DFT results

C16H18O3 (P2_1) | r²SCAN+rVV10 | elastic constant (C44) 9.0 GPa | elastic constant (C55) 13.4 GPa | elastic constant (C66) 11.4 GPa | elastic constant (C15) 6.1 GPa | elastic constant (C25) -1.9 GPa | elastic constant (C35) 5.7 GPa
Gd9Bi5O5 (P4/n) | r²SCAN | elastic constant (C16) -20.5 GPa
YPtAg (Cmcm) | r²SCAN | elastic constant (C44) 24.6 GPa | elastic constant (C55) 49.6 GPa | elastic constant (C66) 49.4 GPa
UWB4 (Pbam) | r²SCAN | elastic constant (C44) 233 GPa | elastic constant (C55) 235 GPa | elastic constant (C66) 243 GPa
SrAu2 (Imma) | r²SCAN | elastic constant (C44) 21.8 GPa | elastic constant (C55) 20.7 GPa | elastic constant (C66) 20.0 GPa
FePd2Cu (I4/mmm) | r²SCAN | elastic constant (C11) 246 GPa | elastic constant (C12) 130 GPa | elastic constant (C13) 163 GPa | elastic constant (C33) 220 GPa | elastic constant (C44) 105 GPa | elastic constant (C66) 90.7 GPa
Ca2ZnN2 (C2/m) | r²SCAN | elastic constant (C11) 111 GPa | elastic constant (C12) 48.5 GPa | elastic constant (C13) 11.4 GPa | elastic constant (C22) 174 GPa | elastic constant (C23) 58.8 GPa | elastic constant (C33) 146 GPa
ordered Sb2Te1.5Se1.5 (Cm) | r²SCAN+rVV10 | elastic constant (C46) 7.5 GPa
Y2Ru5Al9 (I4/mmm) | r²SCAN | elastic constant (C11) 261 GPa | elastic constant (C12) 97.9 GPa | elastic constant (C13) 89.3 GPa | elastic constant (C33) 265 GPa | elastic constant (C44) 109 GPa | elastic constant (C66) 104 GPa
Ca3Ni2Ga4 (C2/m) | r²SCAN | elastic constant (C44) 52.6 GPa | elastic constant (C55) 19.0 GPa | elastic constant (C66) 34.8 GPa | elastic constant (C15) -7.0 GPa | elastic constant (C25) 11.3 GPa | elastic constant (C35) -7.1 GPa
Ba2SrIn2As4 (C2/m) | r²SCAN+rVV10 | elastic constant (C44) 14.5 GPa | elastic constant (C55) 21.0 GPa | elastic constant (C66) 28.1 GPa | elastic constant (C15) -0.9 GPa | elastic constant (C25) -3.5 GPa | elastic constant (C35) 5.0 GPa
YMgNiZn (F-43m) | r²SCAN | elastic constant (C11) 115 GPa | elastic constant (C12) 55.9 GPa | elastic constant (C44) 37.7 GPa
CrB-type SrGe (Cmcm) | r²SCAN | elastic constant (C11) 88.9 GPa | elastic constant (C12) 24.3 GPa | elastic constant (C13) 24.5 GPa | elastic constant (C22) 74.1 GPa | elastic constant (C23) 19.9 GPa | elastic constant (C33) 81.3 GPa
Mg3In (R-3m) | r²SCAN | elastic constant (C11) 69.3 GPa | elastic constant (C12) 32.8 GPa | elastic constant (C13) 31.5 GPa | elastic constant (C33) 73.6 GPa | elastic constant (C44) 21.2 GPa | elastic constant (C14) -1.4 GPa
AgFeOSe (P4/nmm) | r²SCAN (remark: elastically unstable) | elastic constant (C11) 157 GPa | elastic constant (C12) 108 GPa | elastic constant (C13) 48.5 GPa | elastic constant (C33) 89.7 GPa | elastic constant (C44) -3.4 GPa | elastic constant (C66) 63.5 GPa
Cu2HfTe2S (C2/m) | r²SCAN | elastic constant (C11) 104 GPa | elastic constant (C12) 32.7 GPa | elastic constant (C13) 31.2 GPa | elastic constant (C22) 115 GPa | elastic constant (C23) 31.9 GPa | elastic constant (C33) 65.7 GPa
La4PdGa3 (Pmm2) | r²SCAN | elastic constant (C11) 77.7 GPa | elastic constant (C12) 36.1 GPa | elastic constant (C13) 38.3 GPa | elastic constant (C22) 78.4 GPa | elastic constant (C23) 47.9 GPa | elastic constant (C33) 82.7 GPa
LaBiCu2O2S2 (P4mm) | r²SCAN | elastic constant (C11) 172 GPa | elastic constant (C12) 56.1 GPa | elastic constant (C13) 60.9 GPa | elastic constant (C33) 111 GPa | elastic constant (C44) 26.8 GPa | elastic constant (C66) 44.6 GPa
C21H19N3O4 (P1) | r²SCAN+rVV10 | elastic constant (C45) -2.3 GPa | elastic constant (C46) 3.9 GPa | elastic constant (C56) 0.1 GPa
HfS3 (Cmcm) | r²SCAN+rVV10 (remark: elastically unstable) | elastic constant (C44) 18.0 GPa | elastic constant (C55) 34.6 GPa | elastic constant (C66) -13.5 GPa
Pt2Cu2Au3 (P-1) | r²SCAN | elastic constant (C24) 0.5 GPa | elastic constant (C25) 2.7 GPa | elastic constant (C26) -17.0 GPa | elastic constant (C34) -10.6 GPa | elastic constant (C35) -2.3 GPa | elastic constant (C36) 2.6 GPa
NbP2O7 (P2_1) | r²SCAN | elastic constant (C46) -24.0 GPa
LaZn2Ge2 (P4/nmm) | r²SCAN | elastic constant (C11) 107 GPa | elastic constant (C12) 65.1 GPa | elastic constant (C13) 59.1 GPa | elastic constant (C33) 130 GPa | elastic constant (C44) 51.6 GPa | elastic constant (C66) 30.3 GPa
triclinic CaGe2O5 | r²SCAN | elastic constant (C24) 32.8 GPa | elastic constant (C25) 3.8 GPa | elastic constant (C26) -17.0 GPa | elastic constant (C34) -15.7 GPa | elastic constant (C35) 9.8 GPa | elastic constant (C36) -13.4 GPa